At the r2SCAN level, amorphous Al2O3 with one added Pt atom (charge +1, mean over cells' lowest sites) (remark: this method missed its lab check; a learned potential made the glass) shows a distance between Pt and the closest atom of 2.04 Å.
According to r2SCAN, an extra Pt atom in amorphous InGaZnO4 (charge +2, mean over cells' lowest sites) (remark: this method missed its lab check; a learned potential made the glass) has a distance between Pt and the closest atom of 2.01 Å.